Computed values

At the transition-state theory on optB88-vdW//r2SCAN+rVV10 level, the reaction MoCl5 → MoCl4* + Cl* at a full inhibitor layer of benzoic acid (bound by PhCOOH → C7H5O2* + ½ H2; 5.6 per nm²) on bare TiN(100) surface (1.78 nm² surface unit cell, gas-phase pressure of 10 Pa) (remark: not checked against measurements; a surface atom is drawn up, over an unknown barrier; each molecule is taken to wait as the bound ion; from a constrained structure, not a true saddle; the adsorbed precursor is ionized, so this holds only at about one per cell; with estimated vibrations) shows a Arrhenius activation energy of the reaction from the adsorbed state (400 °C) of 6.16 eV and a log10 of the rate constant of the reaction from the adsorbed state in s⁻¹ (400 °C) of -35.3.